Computed values

bare Co(0001) surface, surface Co atom (bonded to 9 Co, and to Cl and W of the adsorbate; 0.1 Å above the adsorbate-free surface's top heavy atom; one of 4 alike) beside reacted WCl6 (split into Cl4W (on Co) and 2 × Cl (on Co)), at a coverage of 1.19/nm²
functional: PBEsol ΔSCF on r2SCAN+rVV10 geometries
remark: its lab check passed, but had no case like this; its calibration, in a metal, may not carry over; other products may be lower; about the mean of a spin-split line
Co 2p3/2 core-level binding energy relative to E$_{F}$ (calibrated against one experimental peak): 778.14 eV

(111)-oriented CoSi$_{2}$ with a bare surface ending in the atomic planes Si, Co, Si, surface Co atom (bonded to H and 7 Si, and to B of the adsorbate; 0.4 Å below the adsorbate-free surface's top heavy atom) beside intact adsorbed BH3, at a coverage of 0.91/nm²
functional: RPBE ΔSCF on r2SCAN+rVV10 geometries
remark: its lab check passed, but had no case like this; its calibration, in a metal, may not carry over
Co 2p3/2 core-level binding energy relative to E$_{F}$ (calibrated against one experimental peak): 778.53 eV